Simulation summary

r2SCAN+rVV10 predicts that orthorhombic MgGe5O6 (Pmm2) has a hole effective mass (harmonic mean over directions) of 0.914 m_e.